Simulation summary

Task: estimate the r²SCAN result for TaVB4 (No. 191).
Answer: resistivity times mean free path along worst axis 9.66 ×10⁻¹⁶ Ω m²

Task: estimate the r²SCAN result for MgZr3Ti (No. 12).
Answer: resistivity times mean free path along worst axis 37.2 ×10⁻¹⁶ Ω m²

Task: estimate the r²SCAN result for ordered YPd2Sn0.5Ge1.5 (No. 115).
Answer: resistivity times mean free path along worst axis 15.5 ×10⁻¹⁶ Ω m²

Task: estimate the r²SCAN result for Mg4RhPd2Au (No. 166).
Answer: resistivity times mean free path along worst axis 10.3 ×10⁻¹⁶ Ω m²

Q: What does r²SCAN give for Ca5Pt2 (No. 15)?
A: The resistivity times mean free path along worst axis is 40.0 ×10⁻¹⁶ Ω m².

Task: estimate the r²SCAN result for Mg6PtGa (No. 139).
Answer: resistivity times mean free path along worst axis 21.0 ×10⁻¹⁶ Ω m²

Task: estimate the r²SCAN result for Mg3Pt4Ge4 (No. 71).
Answer: resistivity times mean free path along worst axis 18.9 ×10⁻¹⁶ Ω m²

Q: What does r²SCAN give for ScCu6Ga4 (No. 187)?
A: The resistivity times mean free path along worst axis is 14.4 ×10⁻¹⁶ Ω m².